DFT results

1. wolframite-type ScNbO₄ (space group P2/c), +2% biaxial strain in the (001) plane: DFT (PBEsol) total energy per atom referenced to zero strain 8.002 meV per atom, average in-plane normal stress (+ tensile, − compressive) 5.410 GPa
2. NiInSn (space group Ima2): DFT (PBEsol) incompressibility 102 GPa
3. GeSn₂ (space group P3m1): DFT (r2SCAN) crystal density 5.505 g cm⁻³, average nearest-neighbor distance 2.683 angstrom, lattice parameter a 4.447 angstrom, c-axis lattice parameter 21.84 angstrom, mean Sn-site bond distance (CN = 4) 2.756 angstrom
4. CdPbF₆ (space group R-3): DFT (r2SCAN) lowest optical-branch frequency at the BZ center (negative for an imaginary mode) 91.63 cm^-1, average high-frequency dielectric constant 2.520, directionally averaged long-wavelength refractive index 1.587, birefringence Δn (n_e − n_o) 0.033
5. NaGaAs (space group C2/m): hybrid DFT (HSE06) computed minimum direct band gap 0.945 eV
6. chalcopyrite GaAlAs2 (space group I-42d): hybrid DFT (HSE06) computed minimum direct band gap 2.111 eV
7. Cs₂SeI₄ (space group I4/mmm), +1.5% biaxial strain in the (001) plane: r²SCAN+D4 cell volume per atom 52 Å³ per atom
8. TiNbAl4 (space group Amm2): hybrid DFT (HSE06) cell volume per atom 16 Å³ per atom
9. Li₂SnO₃ (space group Cmmm): DFT (r2SCAN) formation enthalpy -2.1 eV/atom
10. MnNi₅ (space group P-6m2): OFR2 density of states N(E) averaged over approximately E_F ± 0.2 eV 1.617 states/eV per atom, spin polarization near the Fermi level -37.05 %, highest spin magnetic moment among all atomic sites 1.725 Bohr magnetons
11. ZnSnF₆ (space group R-3), +3% biaxial strain in the (0001) plane, other dimensions held: PET-OMat-S (machine-learned potential) total energy per atom referenced to zero strain 2.678 meV per atom, average in-plane normal stress (+ tensile, − compressive) 0.954 GPa
12. TiPSe (space group Immm): hybrid DFT (HSE06) formation enthalpy -1.1 eV/atom
13. HgGaAlSe₄ (space group I-4): DFT (r2SCAN) formation enthalpy -0.7 eV/atom
14. In₃Ga₂AlAs₆ (space group C222): r²SCANh computed band gap 1.0 eV
15. Zr3N4 (space group R-3m), +1.6% biaxial strain in the (0001) plane: mBJ computed minimum direct band gap 1.545 eV; vs measured: unstrained Zr3N4 (cubic (c-Zr3N4), I-43d): band gap = 1.6 eV
16. MgZnGeO₄ (space group Cmc2₁): MACE-MPA-0+D3(BJ) (machine-learned potential) (remark: doubtful: the cell and its end members may not have kept one structure) energy relative to the composition-weighted average of Mg₂GeO₄ and Zn₂GeO₄ in their Cmc21 forms -2.190 meV per atom
17. La₂OSeF₂ (space group R-3m): MS1 (remark: doubtful: it includes the strain energy of another functional's geometry) formation enthalpy -3.5 eV/atom
18. SrZnO₂ (space group R-3m): DFT (PBEsol) directionally averaged hole effective mass (harmonic mean) 1.326 m0, modulus of rigidity (Hill average) 13.99 GPa, aggregate Young's modulus Y (VRH) 39.18 GPa, second-order elastic constant C11 84.53 GPa, second-order elastic constant C12 35.97 GPa
19. RbAlPH (space group P6₃mc): B3LYP+SOC lowest optical-branch frequency at the BZ center (negative for an imaginary mode) 57.97 cm^-1
20. RbReCl6 (space group R-3), +1% biaxial strain in the (10-10) plane: SevenNet-0 (machine-learned potential) cell volume per atom 31 Å³ per atom
21. MgCN₂ (space group R-3m), +3% uniaxial strain along [0001]: TASK computed band gap 5.0 eV
22. Mg₂CdHgZnS₅ (space group Cm): DFT (r2SCAN) cell volume per atom 23 Å³ per atom
23. PtCl3I (space group C2/m): r²SCAN+D3(BJ) computed band gap 0.6 eV
24. HfWTi₂C₄ (space group R3m): vdW-DF3-opt1 density of states N(E) averaged over approximately E_F ± 0.2 eV 0.262 states/eV per atom